Computed values

Compound & Symmetry & System & Method & Result \\
\hline
γ-titanium monoaluminide & P4/mmm, no. 123 & magnesium incorporated on the aluminum sublattice (MgAl), 25% Mg-doped & PBEsol+DMFT & largest paramagnetic-state d-shell local moment at long times 0.389 Bohr magnetons; largest instantaneous d-electron local moment 1.703 Bohr magnetons \\
MnHfAs$_2$ & P$\bar{3}$m1, no. 164 & antimony incorporated on the arsenic sublattice (SbAs) (next to 3 Hf and 3 Mn), on 1 of 16 sublattice sites & PBEsol+DMFT & largest paramagnetic-state d-shell local moment at long times 3.747 Bohr magnetons; largest instantaneous d-electron local moment 3.873 Bohr magnetons \\
alpha-stannous oxide & P4/nmm, no. 129 & cobalt incorporated on the tin sublattice (CoSn), on 1 of 16 sublattice sites & PBEsol+DMFT & largest paramagnetic-state d-shell local moment at long times 2.873 Bohr magnetons; largest instantaneous d-electron local moment 2.907 Bohr magnetons \\
MgZnGeSiO$_6$ & Cc, no. 9 & - & rigid-ion Morse (force field) & bulk modulus 80 GPa \\
LaYAl$_2$ & P4/mmm, no. 123 & cadmium incorporated on the aluminum sublattice (CdAl), on 1 of 16 sublattice sites & EV93 & DOS within ~0.4 eV of E$_F$ 0.529 states/eV per atom \\
Co$_3$CuAl$_2$(1 1 0) surface & P4mm, no. 99 & 7.9 Å thin film & PBEsol & surface energy 2.12 J m-2 \\
ScAu$_2$AgGa$_2$ & P$\bar{3}$m1, no. 164 & - & r2SCAN & DOS within ~0.4 eV of E$_F$ 0.438 states/eV per atom \\
Na$_2$Nb$_2$Se$_3$S & P3m1, no. 156 & neutral missing sodium atom (VNa) (next to 3 S and 3 Se), supercell of 32 atoms & LDA & theoretical widest gap in the density of states around E$_F$ 0.452 eV; theoretical HOMO-LUMO gap 0.000 eV \\